DFT results

HSE06 hybrid DFT gives a monoclinic TiAu9(010) slab (space group C2/m) (film thickness 6.0 Å) a calculated bandgap energy of 0.00 eV. r2SCAN meta-GGA predicts that Pd_Cu (site 2 of 4) in monoclinic Y3Cu8Ga (space group Cm) (sublattice concentration 1/24) has an average DOS within approximately ±0.4 eV of the Fermi level of 0.508 states/eV per atom. r2SCAN meta-GGA predicts that tetragonal TiAu2 (space group I4/mmm) has an E_form of -0.49 eV atom⁻¹. HSE12s predicts that a thin (10-10)-oriented layer of Ca2Au6Sb (ca. 11 Å thick, in the ordered crystal's own setting, outermost Au sites occupied by Pt) has an average DOS within approximately ±0.2 eV of the Fermi level of 0.298 states/eV per atom. SCAN+rVV10 predicts that trigonal In4GaAlSb6 (space group P3m1) has an E_form of -0.14 eV atom⁻¹. DFT (PBEsol) predicts that Si_V[0] in tetragonal VNi2Si3 (space group P-4m2) (24-site supercell) has an average nearest-neighbor outward relaxation at the defect site of -0.034 Å and a max. displacement of host atoms of 0.061 Å. PET-OMat-S (machine-learned potential) gives tetragonal TiTaIr2 (space group P4/mmm) a mean atomic volume of 15.6 Å3/atom. DFT (PBEsol) gives SrMn2Ge2 (space group Fmmm) (remark: doubtful: it relaxed to a cell whose proportions differ from the given one's by over 8%) an average DOS within approximately ±0.4 eV of the Fermi level of 0.600 states/eV per atom, a near-E_F spin polarization of -34.82 %, a Hill shear modulus of 53.62 GPa, an E_VRH of 129.9 GPa, a max. atomic spin moment m_s of 2.206 Bohr magnetons and a Poisson's ratio (Hill) of 0.211.